{"compound": "an N vacancy near the interface of SiO2 on GaN(1-100)", "system": "0.5 Å into the GaN from interface 1, at a site bonded to 3 Ga + 1 Si", "method": "r²SCAN", "remark": "one site in one model; the defect moves or rebonds away from this site; includes a wider rearrangement of the stack; the same calculation in HSE06 missed its lab check", "defect transition level (+3/+1) above EV of GaN [eV]": 1.10}